Computed values

Q: What does r²SCAN give for the (1 2 0) surface plane of Ba₃Si₄Te in #62?
A: The surface energy γ is 0.47 J m⁻².

Task: estimate the r²SCAN result for the (10-10) surface of 6H-SiC in P63mc.
Answer: surface energy γ 3.59 J m⁻²
Experimentally, SiC (hexagonal, P63mc) has a mean surface energy of 3 J/m².

Q: What does r²SCAN give for the (2-1-13) surface of Zr6CN3 in R3?
A: The surface energy γ is 1.93 J m⁻².

Q: What does r²SCAN give for the (0 1 1) surface plane of SrIrIn₄ in #51?
A: The surface energy γ is 0.87 J m⁻².

Task: estimate the r²SCAN result for the (1 1 0) surface plane of LiCuMgSnS₄ in #7.
Answer: surface energy γ 0.41 J m⁻²

Task: estimate the r²SCAN result for the (1 0 2) surface plane of Be₂GaGeSiN₅ in #4.
Answer: surface energy γ 2.22 J m⁻²

Task: estimate the r²SCAN result for the (0 1 3) surface plane of NbNiSi in #62 (spin-restricted).
Answer: surface energy γ 2.59 J m⁻²

Q: What does r²SCAN give for the (3 0 1̄) surface plane of GaHf₆N₃ in #11?
A: The surface energy γ is 1.77 J m⁻².

Q: What does r²SCAN give for the (1 1 3) surface plane of ZnSc₄Hf(AsO₄)₆ in #8 (remark: may be polar)?
A: The surface energy γ is 1.08 J m⁻².

Task: estimate the r²SCAN result for the (2 1 0) surface plane of Ta₃Co₄Be₇B in #225 (spin-restricted).
Answer: surface energy γ 3.08 J m⁻²

Task: estimate the r2SCAN+rVV10 result for the (1 1 1) surface plane of Sr₂PtO₃ in #25 (remark: may be polar).
Answer: surface energy γ 1.14 J m⁻²

Q: What does r²SCAN give for the (101̄1) surface plane of Al₃TaN₄ in #194 (remark: may be polar)?
A: The surface energy γ is 2.54 J m⁻².

Task: estimate the PBEsol result for the (1 0 0) surface plane of Ca₃Ag₈BeV₁₆O₄₈ in #1.
Answer: surface energy γ 0.50 J m⁻²

Q: What does r²SCAN give for the (1 1 2) surface plane of AlSi₂As in #122?
A: The surface energy γ is 0.90 J m⁻².

Task: estimate the r²SCAN result for the (01-12) surface of Na6Th7GeF30 in R-3 (remark: perhaps lowered by a distortion).
Answer: surface energy γ 0.63 J m⁻²

Q: What does r2SCAN+rVV10 give for the (0001) surface plane of AlGeSe in #166?
A: The surface energy γ is 0.12 J m⁻².

Task: estimate the r²SCAN result for the (112̄2) surface plane of Sc₃Ti₂Ge₃ in #193.
Answer: surface energy γ 1.59 J m⁻²

Q: What does r2SCAN+rVV10 give for the (0 1 0) surface plane of Ga₄SnSe₇ in #7?
A: The surface energy γ is 0.35 J m⁻².

Q: What does r2SCAN+rVV10 give for the (0 0 1) surface plane of HfGe₁₁S₂₄ in #3?
A: The surface energy γ is 0.69 J m⁻².

Task: estimate the r2SCAN+rVV10 result for the (12-32) surface of BaPb2TeSe2 in P-3m1.
Answer: surface energy γ 0.45 J m⁻²

Q: What does r²SCAN give for the (1 0 0) surface plane of TcGe in #198?
A: The surface energy γ is 1.94 J m⁻².

Q: What does r²SCAN give for the (1 1 2) surface plane of perovskite GdNiO₃ in #62?
A: The surface energy γ is 1.41 J m⁻².

Task: estimate the r²SCAN result for the (20-3) surface of Gd2GaHf3N3 in C2/m.
Answer: surface energy γ 1.95 J m⁻²

Task: estimate the r²SCAN result for the (101̄2) surface plane of Hf₂Zr₅B₄N₄ in #156.
Answer: surface energy γ 2.45 J m⁻²